Calculated properties

* Y3Co2Zn (P4/mmm): HSE computed electronic band gap 0.00 eV
* rhodium nickel silicide Rh4NiSi2 (R-3m, no. 166): HSE computed electronic band gap 0.00 eV
* Pb2Hg4SSe5 (P3m1, no. 156): SCAN (remark: doubtful: the gap is so narrow that the bands may be crossed or inverted) computed electronic band gap 0.11 eV
* nickel gallium phosphide Ni5GaP (P4/mmm, no. 123), ε_biax = +1% in the (100) plane: HSE computed electronic band gap 0.00 eV
* AgBi (Cmcm): WC computed electronic band gap 0.00 eV [experiment: AgBi (phase not stated): band gap = 0 eV (a metal, no gap)]
* Cd2Zn2SSe3 (P3m1, no. 156): r2SCAN0 computed electronic band gap 2.92 eV
* C6H18SSi2 (C2/c, no. 15), P = 6 GPa: rVV10 computed electronic band gap 4.71 eV
* Ta3Nb2Pt (Cmmm): r²SCAN computed electronic band gap 0.00 eV
* stannite-type Cu2ZnGeS4, +1.5% shear deformation between [001] and [100]: LDA (VWN) computed electronic band gap 0.37 eV [experiment: unstrained Cu2ZnGeS4 (stannite, I-42m): band gap = 2.25 eV (300 K, direct)]
* C18H12Br4 (P-1, no. 2), ε_biax = +1.2% in the (001) plane: HSE06+D3 computed electronic band gap 2.24 eV
* LiGeNO (Pmmn): WC computed electronic band gap 1.90 eV
* Mg6MnAs2 (P-62m), -0.75% uniaxial strain along [0001]: GGA-PBEsol computed electronic band gap 0.00 eV
* lanthanum aluminum scandium oxide LaAl4ScO9 (Cm, no. 8): HSE computed electronic band gap 3.54 eV
* Ta3SBr7 (Cm): HSE12 computed electronic band gap 1.88 eV
* beta1-K2UF6: GGA-PBEsol (remark: doubtful: the gap is so narrow that the bands may be crossed or inverted) computed electronic band gap 0.12 eV
* lithium silver iodide Li3AgI4 (Fmm2, no. 42): GGA-PBEsol computed electronic band gap 3.22 eV
* manganese cobalt boride MnCoB2 (Pmc2_1, no. 26), P = 2 GPa: LDA computed electronic band gap 0.00 eV
* Ni-Co-Al compound NiCoAl4 (P3m1, no. 156): PBEsol+SOC computed electronic band gap 0.00 eV
* Ta-Co compound Ta3Co5 (Cmmm, no. 65): LDA computed electronic band gap 0.00 eV
* NaIn3As2Se2 (P-4m2, no. 115), at the lattice parameters of CuIn3As2Se2: HSE computed electronic band gap 1.53 eV
* sodium mercury bromide NaHgBr3 (Pm-3m, no. 221): LDA computed electronic band gap 0.00 eV
* Sc-Zr-Ti-Sn compound ScZr4TiSn4 (P4/m, no. 83): HISS+SOC computed electronic band gap 0.00 eV
* Be4CdSnS6 (P2/m): HSE (remark: doubtful: it relaxed to a cell whose proportions differ from the given one's by over 8%) computed electronic band gap 1.30 eV
* zirconium tantalum germanide Zr2Ta2Ge3 (C2/m, no. 12): r2SCAN-L computed electronic band gap 0.00 eV